Simulation summary

bare (100) face of TiN, MoCl5 adsorbed on a full inhibitor layer of diethyl disulfide (bound by Et2S2 → 2 C2H5S*; 2.8 per nm²), 1.78 nm² supercell, gas pressure 10 Pa by transition-state theory on rev-vdW-DF2//r2SCAN+rVV10 (remark: not checked against measurements; its electronic state is in doubt; the adsorbed precursor is ionized, so this holds only at about one per cell; with estimated vibrations) -> log10 of the equilibrium fractional coverage by the intact molecule at 400 °C, ignoring reactions -5.1
clean copper (111) surface, HfCl4 adsorbed on a full inhibitor layer of phenylphosphonic acid (bound by PhPO3H2 → PC6H6O3* + ½ H2; 4.7 per nm²), less one molecule per cell,, 1.48 nm² supercell, gas pressure 10 Pa by transition-state theory on r2SCAN+rVV10 (remark: not checked against measurements; it binds more strongly between the inhibitors; with estimated vibrations) -> log10 of the equilibrium fractional coverage by the intact molecule at 250 °C, ignoring reactions -7.5
amorphous HfO2 with 6.7 OH per nm², tris(methylcyclopentadienyl)yttrium adsorbed on a full inhibitor layer of butanethiol (bound by BuSH + OH* → C4H9S* + H2O; 3.3 per nm²), less one molecule per cell,, 1.19 nm² cell, gas at 10 Pa by transition-state theory on rev-vdW-DF2//r2SCAN+rVV10 (remark: not checked against measurements; one patch of a glass that a learned potential made; with estimated vibrations) -> log10 of the equilibrium fractional coverage by the intact molecule at 250 °C, ignoring reactions -4.1
clean ruthenium (0001) surface, bis(cyclopentadienyl)ruthenium adsorbed on a full inhibitor layer of ethanol (bound by EtOH → C2H5O* + ½ H2; 5.7 per nm²), 1.57 nm² supercell, gas pressure 10 Pa by transition-state theory on r2SCAN+rVV10 (remark: not checked against measurements; with estimated vibrations) -> log10 of the equilibrium fractional coverage by the intact molecule at 250 °C, ignoring reactions -8.0
clean tungsten (110) surface, HfI4 adsorbed on a full inhibitor layer of butanethiol (bound by BuSH → C4H9S* + ½ H2; 6.1 per nm²), less one molecule per cell,, 1.48 nm² supercell, gas pressure 10 Pa by transition-state theory on r2SCAN+rVV10 (remark: not checked against measurements; the reference layer relaxed to a lower form; with estimated vibrations) -> log10 of the equilibrium fractional coverage by the intact molecule at 250 °C, ignoring reactions -9.6
model native oxide of Mo: a-MoO<sub>3</sub>, 4.1 OH nm⁻², bis(ethylcyclopentadienyl)ruthenium adsorbed on a full inhibitor layer of bis(dimethylamino)dimethylsilane (bound by SiMe2(NMe2)2 + H* → SiC4H12N* + C2H7N; 2.0 per nm²), 1.46 nm² supercell, gas pressure 10 Pa by transition-state theory on optB88-vdW//r2SCAN+rVV10 (remark: not checked against measurements; one patch of a glass that a learned potential made; with estimated vibrations) -> log10 of the equilibrium fractional coverage by the intact molecule at 250 °C, ignoring reactions -5.5
amorphous SiO<sub>2</sub> with 4.1 OH per 100 Å² of surface, HfCl4 adsorbed on a full inhibitor layer of phenylphosphonic acid (bound by PhPO3H2 + OH* → PC6H6O3* + H2O; 3.4 per nm²), less one molecule per cell,, 1.45 nm² supercell, gas pressure 10 Pa by transition-state theory on optB88-vdW//r2SCAN+rVV10 (remark: not checked against measurements; one patch of a glass that a learned potential made; the slab has a lower form; with estimated vibrations) -> log10 of the equilibrium fractional coverage by the intact molecule at 250 °C, ignoring reactions 0.0